Simulation summary

* the gas-phase dissociative ionization e⁻ + HfCl4(C2H4) → HfCl3(C2H4) + Cl⁺ + 2 e⁻: B2GP-PLYP-D3(BJ)//ωB97X-D3(BJ) (remark: not checked against measurements) thermochemical threshold energy at 0 K 17.08 eV